Calculated properties

ordered In₀.₂₅Ga₀.₇₅P₀.₅As₀.₅ (P3m1), 4 GPa / PBEsol (remark: without LO-TO splitting) / top optical phonon 386 cm-1